Computed values

## rock-salt RbF (Fm-3m)
HSE06@PBE results
calculated bandgap energy: 7.6 eV
measured: band gap 10.4 eV

## fluorite-type PtSn$_{2}$, (111) surface plane, 14.9 Å film
WC results
γ$_{surf}$: 0.7 J m⁻²

## C$_{3}$Ti$_{2}$Zr (#164)
GGA-PBE results
density of electronic states g(E) within roughly 0.2 eV on either side of the Fermi level: 0.153 states/eV per atom

## 3C-CSi, (110) surface plane, 4.6 Å film, hydrogen-capped
GGA-PBE results
excess energy per unit surface area vs. the bulk and free H$_{2}$ molecules: -0.083 J m⁻²